Simulation summary

| Formula | Space group | Functional | Calculated bandgap [eV] |
|---|---|---|---|
| PbSi3Ge4 | No. 215 | AM05 | 0.00 |